V3Ru2 [P4/mmm] by DFT (PBEsol) -> ΔEf -0.3 eV atom⁻¹
LuZn₂ [P6/mmm, No. 191] by r²SCAN+SOC -> ΔEf -0.4 eV atom⁻¹